Calculated properties

Crystal & Space group & System & Theory & Result & experiment \\
\hline
NaMg6AlGe3O13(OH)F & P-1 & - & r2SCAN meta-GGA & crystal density 3.66 g/cc; energy relative to competing phases 47 meV per atom; crystal binding energy relative to isolated atoms 5.12 eV atom⁻¹ & - \\
Ba6Ge2O & P21/c & - & r2SCAN meta-GGA & crystal density 4.80 g/cc; energy relative to competing phases 59 meV per atom; crystal binding energy relative to isolated atoms 3.53 eV atom⁻¹ & - \\
KHfTa2N4 & P-3m1 & - & DFT (PBEsol) & crystal density 10.91 g/cc; energy relative to competing phases 95 meV per atom; N(EF) 0.30 per eV per atom & - \\
Pt3Au2 & R-3m & - & r2SCAN meta-GGA & crystal density 20.20 g/cc; energy relative to competing phases 34 meV per atom; crystal binding energy relative to isolated atoms 4.74 eV atom⁻¹; N(EF) 1.03 per eV per atom & - \\
TiGe & Pnma & - & DFT (PBEsol) & crystal density 6.41 g/cc; energy relative to competing phases 31 meV per atom; N(EF) 0.23 per eV per atom & TiGe (orthorhombic, Pmm2): density = 5.86 g/cm³ \\
Hf4GeB6 & P-6m2 & - & r2SCAN meta-GGA & crystal density 11.19 g/cc; crystal binding energy relative to isolated atoms 7.01 eV atom⁻¹; N(EF) 0.141 per eV per atom & - \\
Sr3Y8MnF32 & Pm & - & r2SCAN0 & crystal density 4.80 g/cc; energy relative to competing phases 44 meV per atom & - \\
copper(I) hexafluoroantimonate & Ia-3 & - & r2SCAN meta-GGA & crystal density 4.97 g/cc; energy relative to competing phases 104 meV per atom; crystal binding energy relative to isolated atoms 3.60 eV atom⁻¹; N(EF) 0.11 per eV per atom & - \\
dicalcium nitride & R-3m & - & r2SCAN+rVV10 & crystal density 2.20 g/cc; energy relative to competing phases -78 meV per atom; crystal binding energy relative to isolated atoms 4.01 eV atom⁻¹; N(EF) 0.27 per eV per atom & - \\
Zn14InGa3O20 & P21/m & - & r2SCAN meta-GGA & crystal density 5.86 g/cc; energy relative to competing phases 27 meV per atom; crystal binding energy relative to isolated atoms 4.05 eV atom⁻¹ & - \\
TaFeGe & Pnma & - & r2SCAN meta-GGA & crystal density 11.79 g/cc; energy relative to competing phases -18 meV per atom; crystal binding energy relative to isolated atoms 5.78 eV atom⁻¹; N(EF) 0.44 per eV per atom & - \\
SrThCu2Ge2N2 & P4mm & - & r2SCAN meta-GGA & crystal density 7.92 g/cc; crystal binding energy relative to isolated atoms 4.85 eV atom⁻¹; N(EF) 0.214 per eV per atom & - \\
Hf(CN2)Cl2 & Cmmm & - & r2SCAN meta-GGA & crystal density 3.48 g/cc; crystal binding energy relative to isolated atoms 5.50 eV atom⁻¹ & - \\
Nb4CrSb4 & I4/m & - & r2SCAN meta-GGA & crystal density 7.99 g/cc; energy relative to competing phases 118 meV per atom; crystal binding energy relative to isolated atoms 4.58 eV atom⁻¹; N(EF) 0.31 per eV per atom & - \\
InAlO3 & Pnma & - & r2SCAN meta-GGA & crystal density 6.44 g/cc; crystal binding energy relative to isolated atoms 5.44 eV atom⁻¹ & - \\
Hf2Al2C3Bi & R-3m & - & r2SCAN meta-GGA & crystal density 8.99 g/cc; energy relative to competing phases 67 meV per atom; crystal binding energy relative to isolated atoms 6.19 eV atom⁻¹; N(EF) 0.17 per eV per atom & - \\
CsSc4Ir12Zn2Sn2 & Cmmm & - & r2SCAN meta-GGA & crystal density 12.93 g/cc; energy relative to competing phases 132 meV per atom; crystal binding energy relative to isolated atoms 5.81 eV atom⁻¹; N(EF) 0.65 per eV per atom & - \\
neodymium tantalate & I-4 & - & r2SCAN meta-GGA & crystal density 7.64 g/cc; energy relative to competing phases 116 meV per atom & - \\
CaPrGe3 & Cmcm & - & r2SCAN meta-GGA & crystal density 5.59 g/cc; energy relative to competing phases 51 meV per atom; N(EF) 0.46 per eV per atom & - \\
ScHf4TaSi4 & P4/mnc & - & r2SCAN meta-GGA & crystal density 9.93 g/cc; energy relative to competing phases 24 meV per atom; crystal binding energy relative to isolated atoms 6.42 eV atom⁻¹; N(EF) 0.37 per eV per atom & - \\
Ti12Os18Ge6H & C2/m & ISPIN = 1 & r2SCAN meta-GGA & crystal density 14.23 g/cc; crystal binding energy relative to isolated atoms 6.67 eV atom⁻¹; N(EF) 0.201 per eV per atom & - \\
LuHf2N2 & R-3m & - & r2SCAN meta-GGA & crystal density 12.78 g/cc; energy relative to competing phases 26 meV per atom; crystal binding energy relative to isolated atoms 6.96 eV atom⁻¹; N(EF) 0.39 per eV per atom & - \\
AgMgCl3 & R-3 & - & r2SCAN+rVV10 & crystal density 3.62 g/cc; energy relative to competing phases 18 meV per atom; crystal binding energy relative to isolated atoms 3.37 eV atom⁻¹ & - \\
Rb3Nb8O12 & I4/mmm & - & r2SCAN meta-GGA & crystal density 5.79 g/cc; energy relative to competing phases 52 meV per atom; crystal binding energy relative to isolated atoms 6.14 eV atom⁻¹; N(EF) 0.24 per eV per atom & - \\
vanadium pentafluoride & R3c & - & r2SCAN+rVV10 & crystal density 1.81 g/cc; energy relative to competing phases 28 meV per atom; crystal binding energy relative to isolated atoms 4.48 eV atom⁻¹ & - \\
SrSnAs & P4/nmm & - & DFT (PBEsol) & crystal density 5.33 g/cc; energy relative to competing phases -2 meV per atom; N(EF) 0.30 per eV per atom & - \\
PtSb32O47 & P1 & - & r2SCANh & crystal density 5.81 g/cc & - \\
CsRh4Ge3 & P4/mmm & - & r2SCAN+rVV10 & crystal density 7.56 g/cc; energy relative to competing phases 47 meV per atom; crystal binding energy relative to isolated atoms 4.97 eV atom⁻¹; N(EF) 0.24 per eV per atom & - \\
NbGeSb & Pnma & - & r2SCAN meta-GGA & crystal density 8.28 g/cc; energy relative to competing phases 35 meV per atom; crystal binding energy relative to isolated atoms 4.62 eV atom⁻¹; N(EF) 0.17 per eV per atom & - \\
BaSc21B24Sb6N6 & P-62m & - & DFT (PBEsol) & crystal density 4.67 g/cc; energy relative to competing phases 39 meV per atom; N(EF) 0.30 per eV per atom & - \\
La2MgSiO6 & R-3 & - & r2SCAN+U & crystal density 6.40 g/cc; energy relative to competing phases 38 meV per atom & - \\
NaSn2(PO4)3 & R-3 & - & r2SCAN+rVV10 & crystal density 3.89 g/cc; energy relative to competing phases -30 meV per atom; crystal binding energy relative to isolated atoms 5.25 eV atom⁻¹ & - \\